Computed values

C2/m β-Ga$_{2}$O$_{3}$ with 5.56% S-for-O substitution (3.2×10²¹ dopants per cm³), periodic array of neutral dopants, site beside 3 Ga (1 of them tetrahedral), at the undoped r2SCAN lattice, no spin-orbit coupling
functional: LAK on r2SCAN geometries
remark: not checked against measurements; the valence band edge is ill-defined
valence band edge shift due to doping (lowest split component): -0.261 eV
spectral weight (SW) of the lowest of the levels split from the top of the valence band: 37 %
dopant-induced energy shift of the second-lowest-lying state split from the valence-band edge: -0.196 eV
SW of the 2nd-lowest VBM sublevel: 11 %
shift on doping of the third-lowest level into which the valence band edge splits: 0.607 eV
spectral weight of the third-lowest level into which the valence band edge splits: 38 %

3C-SiC (F-43m) with Al on 0.926% of the Si sites (4.5×10²⁰ cm⁻³), periodic array of neutral dopants, at the undoped r2SCAN lattice, no spin-orbit coupling
functional: DFT (r2SCAN)
remark: not checked against measurements
valence band edge shift due to doping (lowest split component): -0.238 eV
spectral weight (SW) of the lowest of the levels split from the top of the valence band: 8 %
dopant-induced energy shift of the second-lowest-lying state split from the valence-band edge: 0.047 eV
SW of the 2nd-lowest VBM sublevel: 91 %

B-doped 4H-SiC (P6₃mc, 1.56% of C sites substituted, 7.6×10²⁰ cm⁻³), ordered neutral k-site dopants, 4 Si neighbors, undoped-host lattice (r2SCAN), site sym. 3m, w/o SOC
functional: TASK on r2SCAN geometries
remark: not checked against measurements; another form is close in energy, and other methods may prefer it; its carriers are neither clearly free nor bound; the valence band edge is ill-defined
energy shift on doping of the lowest component of the split valence band maximum in the minority-spin channel: -0.204 eV
spectral weight of the lowest-energy component of the split valence band maximum in the minority-spin channel: 44 %
ΔE on doping, 2nd-lowest split VBM level (minority spin): 0.303 eV
minority-spin spectral weight of the second-lowest level of the split valence band edge: 55 %

Ga-doped ZnO (P63mc, 6.25% of Zn sites substituted, 2.6×10²¹ cm⁻³), periodically repeated neutral dopants, lattice constants fixed at the undoped r2SCAN values, no SOC
functional: DFT (r2SCAN)
remark: not checked against measurements
valence band edge shift due to doping (lowest split component): -0.589 eV
spectral weight (SW) of the lowest of the levels split from the top of the valence band: 9 %
dopant-induced energy shift of the second-lowest-lying state split from the valence-band edge: -0.036 eV
SW of the 2nd-lowest VBM sublevel: 80 %

gallium-doped 4H-SiC (P6_3mc) containing 1.3×10²¹ cm⁻³ of substitutional Ga_Si (2.78% of that sublattice), periodic supercell, dopant charge state q = 0, h site next to 4 C, undoped r2SCAN cell parameters, site point group 3m, SOC not included
functional: DFT (r2SCAN)
remark: not checked against measurements; another form is close in energy, and other methods may prefer it
valence band edge shift due to doping (lowest split component): -0.360 eV
spectral weight (SW) of the lowest of the levels split from the top of the valence band: 18 %
dopant-induced energy shift of the second-lowest-lying state split from the valence-band edge: 0.158 eV
SW of the 2nd-lowest VBM sublevel: 80 %

SiC (polytype 3C, space group F-43m, dopant Ga, C-site dopant occupancy 6.25%, concentration 3.0×10²¹ cm⁻³), periodically repeated neutral dopants, lattice constants fixed at the undoped r2SCAN values, no SOC
functional: HSE06 on r2SCAN geometries
remark: not checked against measurements; its carriers are neither clearly free nor bound; the valence band edge is ill-defined
valence band edge shift due to doping (lowest split component): -0.554 eV
spectral weight (SW) of the lowest of the levels split from the top of the valence band: 60 %
dopant-induced energy shift of the second-lowest-lying state split from the valence-band edge: 1.552 eV
SW of the 2nd-lowest VBM sublevel: 34 %

In$_{2}$O$_{3}$ (space group Ia-3) with 6.25% of the In atoms replaced by Nb (1.9×10²¹ cm⁻³), neutral impurity under periodic boundary conditions, site surrounded by 6 O, site-symmetry group 2, cell held at the undoped r2SCAN lattice, without spin-orbit coupling
functional: TASK on r2SCAN geometries
remark: not checked against measurements; another form is close in energy, and other methods may prefer it
energy shift on doping of the lowest component of the split valence band maximum in the minority-spin channel: -0.143 eV
spectral weight of the lowest-energy component of the split valence band maximum in the minority-spin channel: 23 %
ΔE on doping, 2nd-lowest split VBM level (minority spin): -0.093 eV
minority-spin spectral weight of the second-lowest level of the split valence band edge: 59 %

ZnO (P63mc) with Si on 6.25% of the Zn sites (2.6×10²¹ cm⁻³), periodic array of neutral dopants, at the undoped r2SCAN lattice, no spin-orbit coupling
functional: DFT (r2SCAN)
remark: not checked against measurements
valence band edge shift due to doping (lowest split component): -0.691 eV
spectral weight (SW) of the lowest of the levels split from the top of the valence band: 8 %
dopant-induced energy shift of the second-lowest-lying state split from the valence-band edge: -0.032 eV
SW of the 2nd-lowest VBM sublevel: 67 %